r2SCAN meta-GGA gives orthorhombic TaCr3Cu2S8 in No. 53 a Ta NQCC (absolute value) of 224 MHz and a highest ν_NQR(Ta) of 44.1 MHz.

r2SCAN+rVV10 gives orthorhombic CuErSrTe3 in No. 63 a Cu NQCC (absolute value) of 3.83 MHz and a highest ν_NQR(Cu) of 2.01 MHz.

r2SCAN meta-GGA gives monoclinic EuSr2TeO6 in No. 14 a Eu NQCC (absolute value) of 76.9 MHz, a highest ν_NQR(Eu) of 20.8 MHz, an EFG tensor eigenvalue Vzz for Te of -0.88 ×10²¹ V/m² and an EFG asymmetry parameter η at the Te site of 0.79.

r2SCAN+U predicts that orthorhombic RhGaCuO4 in No. 74 has a Ga NQCC (absolute value) of 15.2 MHz, a highest ν_NQR(Ga) of 7.83 MHz, an EFG tensor eigenvalue Vzz for Rh of -4.20 ×10²¹ V/m² and an EFG asymmetry parameter η at the Rh site of 0.88.

r2SCAN+U predicts that monoclinic NaCo(HCO2)3 in No. 5 has a Co NQCC (absolute value) of 96.5 MHz and a highest ν_NQR(Co) of 20.2 MHz.

r2SCAN meta-GGA predicts that ScMnCoP2 in I-4m2 has a Mn NQCC (absolute value) of 0.891 MHz, a highest ν_NQR(Mn) of 0.267 MHz, an EFG tensor eigenvalue Vzz for Co of -0.56 ×10²¹ V/m², an EFG asymmetry parameter η at the Co site of 0.00, a Co NQCC (absolute value) of 5.64 MHz and a highest ν_NQR(Co) of 1.21 MHz.

r2SCAN meta-GGA gives tetragonal Bi2EuO4Br in No. 123 an O NQCC (absolute value) of 4.10 MHz, a highest ν_NQR(O) of 1.11 MHz, an EFG tensor eigenvalue Vzz for Br of 2.95 ×10²¹ V/m², an EFG asymmetry parameter η at the Br site of 0.00, a Br NQCC (absolute value) of 22.0 MHz and a highest ν_NQR(Br) of 11.0 MHz.

r2SCAN meta-GGA gives rhombohedral ZnRh4ZrSc2 in No. 166 a Zr NQCC (absolute value) of 4.07 MHz, a highest ν_NQR(Zr) of 1.22 MHz, an EFG tensor eigenvalue Vzz for Zn of -0.08 ×10²¹ V/m², an EFG asymmetry parameter η at the Zn site of 0.00, a Zn NQCC (absolute value) of 0.227 MHz and a highest ν_NQR(Zn) of 0.068 MHz.

r2SCAN+rVV10 predicts that trigonal ZrTlNaBr6 in No. 163 has a Br NQCC (absolute value) of 108 MHz and a highest ν_NQR(Br) of 55.0 MHz.

r2SCAN meta-GGA predicts that NiRuSb6 in C2/m has a Ru NQCC (absolute value) of 26.8 MHz and a highest ν_NQR(Ru) of 8.03 MHz.

r2SCAN meta-GGA gives trigonal ScSrLiF6 in No. 163 a Sr NQCC (absolute value) of 21.1 MHz, a highest ν_NQR(Sr) of 3.52 MHz, an EFG tensor eigenvalue Vzz for Sc of 0.87 ×10²¹ V/m², an EFG asymmetry parameter η at the Sc site of 0.00, a Sc NQCC (absolute value) of 4.63 MHz and a highest ν_NQR(Sc) of 0.991 MHz.

r2SCAN+rVV10 gives monoclinic ThSrLi2Se4 in No. 10 a Th NQCC (absolute value) of 1153 MHz and a highest ν_NQR(Th) of 319 MHz.